Simulation summary

orthorhombic C₂Br₃N (Cmc2₁, #36), P = 3 GPa; HSE06+D3; calculated minimum direct band gap 3.893 eV; mh* (harmonic average over directions) 1.210 m_0
Pb4Hg2SeTe5 (Cm); M08-HX; calculated minimum direct band gap 3.428 eV